Simulation summary

C on Si's site near the interface of nitrided SiO2 on the polar faces of 4H-SiC, 1.1 Å into the 4H-SiC from interface 2, the C face, (000-1), of 4H-SiC against nitrided SiO2, at a site bonded to 2 C + 2 N
functional: HSE06
remark: one site in one model; this method missed its lab check
ε_vert(-1 → -2) − E_VBM of 4H-SiC: 2.89 eV
E_rel (q: -1 → -2, after the vertical transition): 0.53 eV
ε_vert(-2 → -1) − E_VBM of 4H-SiC: 1.84 eV
E_rel (q: -2 → -1, after the vertical transition): 0.51 eV
ΔQ between the relaxed geometries of charge states -1 and -2: 1.2 amu^½ Å